First-principles data

Calculations on a (001) slab of SrBe₄O₅ in C2, No. 5 with the study of adsorption in HSE06+D4 (starting from r2SCAN's structures) yield an adsorption energy of F by HSE06+D4 of 1.87 eV.

With the study of adsorption in HSE06+D4 (starting from r2SCAN's structures), we obtain for a (001) slab of BaAl₂HfO₆ in C2/c, No. 15 an adsorption energy of F by HSE06+D4 of 2.40 eV.

Calculations on a (100) slab of BaLu₂O₄ in Pnma, No. 62 with the study of adsorption in HSE06+D4 (starting from r2SCAN's structures) yield an adsorption energy of F by HSE06+D4 of -0.30 eV.